First-principles data

compound & symmetry & case & functional & remark & result \\
\hline
HfZrTiSnS₈ & No. 10 & - & rev-vdW-DF2 & - & density of states within about 0.4 eV of the Fermi energy 0.126 states/eV per atom \\
CaCo₅ & No. 191 & - & PET-OMat-S (machine-learned potential) & - & enthalpy of formation 0.1 eV atom⁻¹ \\
LiHTe & No. 26 & (100)-plane biaxial strain: +2.25% & HSE06@PBE & - & theoretical E_g (direct) 2.755 eV \\
Pb₂HgSTe₂ & No. 139 & - & revTPSS & - & density of states within about 0.2 eV of the Fermi energy 0.064 states/eV per atom \\
RuRhNiCo & No. 35 & - & HSE06 & doubtful: the cell isn't fully relaxed & magnetic moment 1.5 μ_B/atom \\
LiBGeS4 & I-4 & I-4 order with 78% unlike pairs & PBEsol & - & mean atomic volume 18 Å^3/atom \\
germanium monoxide & No. 186 & - & DD-r2SCANH & - & theoretical VBM–CBM gap 2.5 eV \\
Zr2NbB6 & R-3m & - & PBEsol & - & density of states within about 0.2 eV of the Fermi energy 0.209 states/eV per atom \\
Rb4ZrTiAs4 & I222 & on the lattice of Rb4ZrTiSb4 & PBEsol & - & Voigt–Reuss–Hill shear modulus 5.69 GPa; VRH Young's modulus 12.51 GPa; ν_VRH 0.100; longitudinal sound velocity v_l (polycrystalline) 2.006 km/s; isotropic aggregate V_S 1.338 km/s \\
HfTi₂Cu₄Si₄ & No. 44 & - & PBEsol & - & mean atomic volume 14 Å^3/atom \\
Ni2Co3Ru5 & Amm2 & Amm2 order with 40% unlike pairs & PBEsol & - & mean atomic volume 12 Å^3/atom \\
InB₃Al₄N₈ & No. 160 & - & PET-OMat-S (machine-learned potential) & - & enthalpy of formation -0.8 eV atom⁻¹ \\
VWS₃Se & No. 156 & at 6 GPa & LDA & - & magnetic moment 0.0 μ_B/atom \\
Pd₂GeS₆ & No. 12 & - & PBEsol & - & harmonic average of the effective mass of holes over crystal directions 1.087 m₀ \\
Pd6BBi2 & Fm-3m & - & r2SCAN & - & enthalpy of formation -0.2 eV atom⁻¹ \\
GeSeTe & - & 2D sheet & r2SCAN & doubtful & WF 5.4 eV \\
MgSrO4 & C2/m & at 12 GPa & r2SCAN & - & effective mass of electrons 0.81 m₀ \\
V₇Cu & No. 139 & - & r2SCAN & - & elastic modulus C33 261.9 GPa; elastic modulus C44 34.21 GPa; ν_VRH 0.388; longitudinal sound velocity v_l (polycrystalline) 6.151 km/s; isotropic aggregate V_S 2.633 km/s; Θ_D (elastic) 376.3 K \\
Fe2PtNi9 & Cmmm & - & PBEsol & - & enthalpy of formation -0.1 eV atom⁻¹ \\
BaAu2AlGa & Pmm2 & - & SCAN & - & density of states within about 0.2 eV of the Fermi energy 0.547 states/eV per atom \\
ReFeRhGe & No. 216 & - & PBEsol & - & density ρ 12.94 g cm⁻³; mean nearest-neighbour (NN) spacing 2.591 angstrom; a 5.984 angstrom; ⟨d⟩ from the Re site to its 8 NNs 2.591 angstrom \\
ordered Ba₀.₅Ca₀.₅TiO₃ & No. 25 & (100)-plane biaxial strain: +2.4% & PBE0+SOC & - & theoretical E_g (direct) 5.151 eV \\
ordered In₀.₆Al₀.₄P₀.₆Sb₀.₄ & No. 44 & ε = +1% along [100], all other strain components zero & MACE-MPA-0 (machine-learned potential) & - & ΔE vs. the undeformed cell 0.873 meV/atom; uniaxial tensile stress (negative in compression) 1.011 GPa \\
Sn4GeSiC2 & Pm & +4.5% uniaxial strain along [100] & rMS-RPBEl & - & density of states within about 0.2 eV of the Fermi energy 0.245 states/eV per atom \\
ZrWCoSi₂ & No. 119 & (001)-plane biaxial strain: +3% & PBEsol & - & mean atomic volume 15 Å^3/atom \\
Sc₃CuO & No. 127 & - & PBEsol & - & mean atomic volume 16 Å^3/atom \\
Ba₄FeRe₂O₁₂ & No. 12 & - & r2SCAN & - & maximum spin magnetic moment on a single atom 3.870 μB \\
Ti₂FeIr₂PdTl₂ & No. 115 & - & PBEsol & - & elastic modulus C33 265.1 GPa; elastic modulus C44 90.32 GPa; ν_VRH 0.339; longitudinal sound velocity v_l (polycrystalline) 4.534 km/s; isotropic aggregate V_S 2.239 km/s; Θ_D (elastic) 300.2 K \\
Ta₂MoIr₈Ni & No. 156 & - & r2SCAN & - & mean atomic volume 15 Å^3/atom \\
Ga2Se2Te & I41md & -1% biaxial strain in the (100) plane & r2SCAN & doubtful & effective mass of electrons 0.39 m₀ \\
NbW3Se7Te & P3m1 & - & GFN1-xTB (tight binding) & - & elastic modulus C33 100.1 GPa; elastic modulus C44 18.77 GPa; ν_VRH 0.269 \\
Fe₂Co₅Ni₅ & No. 12 & - & PET-OMat-S (machine-learned potential) & - & Voigt–Reuss–Hill shear modulus 86.40 GPa; VRH Young's modulus 223.7 GPa; ν_VRH 0.294; longitudinal sound velocity v_l (polycrystalline) 5.791 km/s; isotropic aggregate V_S 3.126 km/s; Θ_D (elastic) 467.8 K \\